Computed values

| Compound | Symmetry | Case | Functional | Remark | Change in net magnetic moment per vacancy [μB] |
|---|---|---|---|---|---|
| rhombohedral Sc4Ti3N7 | R-3, No. 148 | neutral missing N atom (v_N) | r2SCAN | - | 0.00 |
| monoclinic Pr2MgPdO6 | P21/c, No. 14 | neutral missing O atom (v_O) | r2SCAN | 4f moments left out | 0.00 |
| rhombohedral K12Hg2BiTe5 | R-3m, No. 166 | neutral missing Te atom (v_Te) | r2SCAN+rVV10 | - | 0.32 |
| orthorhombic Rb6Cu3MnTa2Se4S8 | Fddd, No. 70 | neutral missing Cu atom (v_Cu) | r2SCAN | - | -1 |
| monoclinic LiBe2BO4 | Pc, No. 7 | neutral missing O atom (v_O) | r2SCAN | - | 0.00 |
| monoclinic Ta2TeO8 | P21/c, No. 14 | neutral missing O atom (v_O) | r2SCAN | - | 0.00 |
| orthorhombic YIrZn | Pnma, No. 62 | neutral missing Zn atom (v_Zn) | r2SCAN | - | 0.00 |
| spinel LiV2O4 | - | neutral missing O atom (Va_O) | r2SCAN | - | 2.01 |
| monoclinic PbZrO4 | P21, No. 4 | neutral missing O atom (v_O) | r2SCAN | - | 0.00 |
| orthorhombic YInO3 (yttrium indium oxide) | Pnma, No. 62 | neutral missing O atom (v_O) | HSE06 | - | 0.00 |
| Tl7Sc9O24 | P-1 | neutral O vacancy | r2SCAN | - | 0.00 |
| CsCu2VTe4 | Pma2 | neutral Cu vacancy | r2SCAN | - | 0.00 |
| orthorhombic KInH4 | Pnma, No. 62 | neutral missing In atom (v_In) | r2SCAN | - | 1 |
| baryte (barium sulfate) | - | neutral missing Ba atom (v_Ba) | r2SCAN | - | 2 |
| Mg2SnO4 | P4122 | neutral O vacancy | r2SCAN | - | 0.00 |
| CaHf3N4 | Cmmm | neutral N vacancy | r2SCAN | - | 0.00 |
| monoclinic ErY2CuO6 | C2/m, No. 12 | neutral missing O atom (v_O) | r2SCAN | 4f moments left out | 0.00 |
| Ag6VCl8 | Fm-3m | neutral Ag vacancy | r2SCAN+rVV10 | - | 0.33 |
| SrLa3Al4O12 | P4/mmm | neutral O vacancy | r2SCAN | - | 0.00 |
| trigonal Al2WO6 | P321, No. 150 | neutral missing O atom (v_O) | r2SCAN+U | - | 2 |
| 3R-silver ferrite | - | neutral missing O atom (v_O) | r2SCAN+U | - | 0.00 |
| hexagonal BaPdPt2 | P63/mmc, No. 194 | neutral missing Pd atom (v_Pd) | r2SCAN | - | 0.00 |
| LiMoN2 | R3m | neutral N vacancy | r2SCAN | - | -6.23 |
| orthorhombic HgCd3O4 | Pmn21, No. 31 | neutral missing Cd atom (v_Cd) | r2SCAN | - | 0.00 |